Simulation summary

With GGA-PBEsol, we obtain for Ta2MnFeRu4 in I4/mmm a crystallographic density D_x of 12.83 g/cm³, an average nearest-neighbour interatomic distance of 2.643 Å, a lattice parameter along the a axis of 5.987 Å, a lattice constant c of 6.332 Å, an average distance from Mn to its 8 nearest neighbors of 2.643 Å and an average distance from Fe to its 8 nearest neighbors of 2.643 Å.
With r²SCAN, we obtain for HfPdCuSn in F-43m a crystallographic density D_x of 11.43 g/cm³, an average nearest-neighbour interatomic distance of 2.804 Å, a lattice parameter along the a axis of 6.475 Å and a mean Hf-site bond distance (CN = 8) of 2.804 Å.
With r²SCAN, we obtain for RbKP2F8 in C2 a crystallographic density D_x of 2.727 g/cm³, an average nearest-neighbour interatomic distance of 1.878 Å, a lattice parameter along the a axis of 10.95 Å, a lattice constant c of 8.281 Å and a mean P-site bond distance (CN = 4) of 1.699 Å.
In the lab, In2Se (phase not stated) shows a density of 6.17 g/cm³. Calculations on In2Se in R-3m with r²SCAN yield a crystallographic density D_x of 6.211 g/cm³, an average nearest-neighbour interatomic distance of 2.928 Å, a lattice parameter along the a axis of 4.091 Å, a lattice constant c of 34.15 Å and a mean Se-site bond distance (CN = 6) of 2.950 Å.
With r²SCAN, we obtain for V6CrMo3 in Amm2 a crystallographic density D_x of 7.843 g/cm³, an average nearest-neighbour interatomic distance of 2.589 Å, a lattice parameter along the a axis of 4.267 Å, a lattice parameter b of 4.269 Å, a lattice constant c of 15.01 Å and an average distance from Cr to its 8 nearest neighbors of 2.587 Å.
Calculations on BaPtO3 in P63mc with r²SCAN yield a crystallographic density D_x of 8.071 g/cm³, an average nearest-neighbour interatomic distance of 2.174 Å, a lattice parameter along the a axis of 5.703 Å, a lattice constant c of 5.556 Å and an average distance from Pt to its 6 nearest neighbors of 2.033 Å.
With GGA-PBEsol, we obtain for Ti4CuAg in P4/mmm a crystallographic density D_x of 6.391 g/cm³, an average nearest-neighbour interatomic distance of 2.738 Å, a lattice parameter along the a axis of 2.905 Å, a lattice constant c of 11.17 Å and a mean Cu-site bond distance (CN = 12) of 2.747 Å.
Calculations on TiV2S3Se3 in P3m1 with r2SCAN+D3(BJ) yield a crystallographic density D_x of 4.597 g/cm³, an average nearest-neighbour interatomic distance of 2.416 Å, a lattice parameter along the a axis of 3.376 Å, a lattice constant c of 17.67 Å and a mean V-site bond distance (CN = 6) of 2.433 Å.
With r²SCAN, we obtain for In5P2AsN2 in R3m a crystallographic density D_x of 5.605 g/cm³, an average nearest-neighbour interatomic distance of 2.344 Å, a lattice parameter along the a axis of 3.938 Å, a lattice constant c of 48.91 Å and a mean N-site bond distance (CN = 4) of 2.294 Å.
With r²SCAN, we obtain for PdIr2Si2 in P-3m1 a crystallographic density D_x of 12.58 g/cm³, an average nearest-neighbour interatomic distance of 2.426 Å, a lattice parameter along the a axis of 4.030 Å, a lattice constant c of 5.134 Å and a mean Pd-site bond distance (CN = 6) of 2.569 Å.
With HSE, we obtain for Cs2KH6N3 in Cm a crystallographic density D_x of 2.738 g/cm³, an average nearest-neighbour interatomic distance of 1.493 Å, a lattice parameter along the a axis of 13.05 Å, a lattice parameter b of 4.817 Å, a lattice constant c of 7.206 Å and a β angle of the conventional unit cell of 109.2 °.
Calculations on HfTaVC2 in C2 with r²SCAN yield a crystallographic density D_x of 11.09 g/cm³, an average nearest-neighbour interatomic distance of 2.133 Å, an average distance from V to its 4 nearest neighbors of 2.101 Å and an average distance from Ta to its 4 nearest neighbors of 2.122 Å.
With r²SCAN, we obtain for Mg2Zn2TeS3 in Cm a crystallographic density D_x of 3.587 g/cm³, an average nearest-neighbour interatomic distance of 2.412 Å, a lattice parameter along the a axis of 13.52 Å, a lattice parameter b of 4.020 Å, a lattice constant c of 6.985 Å and a β angle of the conventional unit cell of 100.5 °.
With r2SCAN+D3(BJ), we obtain for V2Se in P4/nmm a crystallographic density D_x of 6.472 g/cm³, an average nearest-neighbour interatomic distance of 2.533 Å, a lattice parameter along the a axis of 3.128 Å, a lattice constant c of 9.485 Å and an average first-shell bond length around the V site of 2.771 Å.
Calculations on Ni6SnSb in P-6m2 with r²SCAN yield a crystallographic density D_x of 9.816 g/cm³, an average nearest-neighbour interatomic distance of 2.551 Å, a lattice parameter along the a axis of 5.234 Å, a lattice constant c of 4.226 Å and a mean Sn-site bond distance (CN = 12) of 2.624 Å.
Calculations on La2AuZn in Pm with r²SCAN yield a crystallographic density D_x of 8.139 g/cm³, an average nearest-neighbour interatomic distance of 3.060 Å, a lattice parameter along the a axis of 4.022 Å, a lattice parameter b of 4.732 Å, a lattice constant c of 6.102 Å and a β angle of the conventional unit cell of 108.4 °.
With r²SCAN, we obtain for Sr2CuO2F2 in I4/mmm a crystallographic density D_x of 5.191 g/cm³, an average nearest-neighbour interatomic distance of 2.233 Å, a lattice parameter along the a axis of 3.827 Å, a lattice constant c of 13.49 Å and a mean Sr-site bond distance (CN = 9) of 2.676 Å.
Calculations on Ir4Pd2In5Ga in I4/mmm with r²SCAN yield a crystallographic density D_x of 13.63 g/cm³, an average nearest-neighbour interatomic distance of 2.769 Å, a lattice parameter along the a axis of 4.318 Å, a lattice constant c of 21.24 Å, an average distance from Ga to its 12 nearest neighbors of 2.827 Å and an average distance from In to its 12 nearest neighbors of 2.890 Å.
With r²SCAN, we obtain for TaMoPt6 in P-6m2 a crystallographic density D_x of 19.48 g/cm³, an average nearest-neighbour interatomic distance of 2.731 Å, a lattice parameter along the a axis of 5.545 Å, a lattice constant c of 4.635 Å and a mean Pt-site bond distance (CN = 12) of 2.798 Å.
With r²SCAN, we obtain for PdAgSn4 in P4/mmm a crystallographic density D_x of 7.934 g/cm³, an average nearest-neighbour interatomic distance of 2.840 Å, a lattice parameter along the a axis of 4.700 Å, a lattice constant c of 6.530 Å and a mean Ag-site bond distance (CN = 8) of 2.894 Å.
With r²SCAN, we obtain for Ga4In2N2SbAs3 in P1 a crystallographic density D_x of 5.879 g/cm³, an average nearest-neighbour interatomic distance of 2.176 Å, a lattice parameter along the a axis of 6.692 Å, a lattice parameter b of 6.714 Å, a lattice constant c of 6.745 Å and an average distance from Sb to its 4 nearest neighbors of 2.634 Å.
With HSE, we obtain for AlBF4 in I-42m a crystallographic density D_x of 1.915 g/cm³, an average nearest-neighbour interatomic distance of 1.628 Å and a lattice parameter along the a axis of 5.322 Å.
With r²SCAN, we obtain for BaZnGa2Si in I-4m2 a crystallographic density D_x of 5.720 g/cm³, an average nearest-neighbour interatomic distance of 2.783 Å, a lattice parameter along the a axis of 4.503 Å, a lattice constant c of 10.60 Å and a mean Si-site bond distance (CN = 4) of 2.618 Å.
With r²SCAN, we obtain for Cu2Al2Se3S in Pm a crystallographic density D_x of 3.635 g/cm³, an average nearest-neighbour interatomic distance of 2.241 Å, a lattice parameter along the a axis of 5.800 Å, a lattice parameter b of 6.095 Å, a lattice constant c of 5.818 Å and a β angle of the conventional unit cell of 91.61 °.